compound & space group & theory & result \\
\hline
tetragonal LaPdZn$_2$Si & I4mm & PBEsol & elastic constant C$_{33}$ 142.9 GPa; elastic constant C$_{44}$ 47.21 GPa; Drude plasma energy ħω_p averaged over directions 5.144 eV; free-carrier plasma energy in the ab plane 5.135 eV; c-axis Drude plasma frequency 5.162 eV; (ρλ)_avg over directions 12.76 10⁻¹⁶ Ω m² \\
tetragonal Ta$_2$W$_2$Re & I4mm & PBEsol & elastic constant C$_{33}$ 476.0 GPa; elastic constant C$_{44}$ 125.4 GPa; Poisson's ratio ν$_H$ in the Hill approximation 0.302; aggregate compressional wave velocity V$_P$ 4.964 km s⁻¹; isotropic aggregate V$_S$ 2.642 km s⁻¹; θ$_D$ from elastic constants 347.7 K \\